Computed values

Crystal	Space group	Case	Method	Remark	Result
monoclinic Al2 Cu2 S1 Te3	C2, monoclinic	neutral copper monovacancy, Cu-rich	r2SCAN meta-GGA	-	formation energy 0.24 eV
orthorhombic Cr1 F48 Mo7	Immm, orthorhombic	-	HSE06+D3	-	formation energy from the elements -2.37 eV atom⁻¹
NiAs-type CrSb	P63/mmc	(20-21) surface	r2SCAN meta-GGA	-	electron work function 4.50 eV
orthorhombic Ba6 Cd2 In1	Fmmm, orthorhombic	-	r2SCAN meta-GGA	-	net magnetic moment μ 0.00 Bohr magnetons per atom
chalcopyrite CuAlTe2	-	-	the study of doping limits (r2SCAN, against HSE06's band edges)	-	n-type Fermi-level limit below E_C 1.30 eV; p-type Fermi-level pinning energy above the valence-band maximum -0.30 eV; larger of the doping-limit offsets E_C − E_lim(n) and E_lim(p) − E_V 1.30 eV
tetragonal Bi1 In2 Sn1	P4mm, tetragonal	-	r2SCAN+rVV10	-	volumetric mass density 8.36 g/cm3; ΔE vs. competing phases 122 meV/atom; atomisation energy per atom 2.72 eV atom⁻¹; electronic density of states at the Fermi level N(E_F) 0.51 per eV per atom
tetragonal Cr2 O6 Te1	P4_2/mnm, tetragonal	-	r2SCAN+U	-	volumetric mass density 5.79 g/cm3; ΔE vs. competing phases -124 meV/atom
monoclinic Al2 Ti5	C2/m, monoclinic	-	r2SCAN meta-GGA	-	maximum on-site magnetic moment 0.64 μB; saturation magnetic polarisation J_s 0.00 T; absolute spin polarisation at the Fermi level 0.00 %
(0001)-oriented rhombohedral B2 Ba1 Hf1 O6 surface	R-3, rhombohedral	-	r2SCAN meta-GGA	-	ionisation energy 4.31 eV
(100)-oriented cubic Al6 Mg4 O12 Te1 surface	I-43m, cubic	-	r2SCAN meta-GGA	-	specific surface energy 1.99 J m⁻²
Hf3SnO8	P1	-	r2SCAN meta-GGA	without LO-TO splitting	highest-frequency Γ mode without LO–TO splitting 770 cm⁻¹
ScGe3Te6	P21/m	-	r2SCAN+rVV10	-	net magnetic moment μ 0.00 Bohr magnetons per atom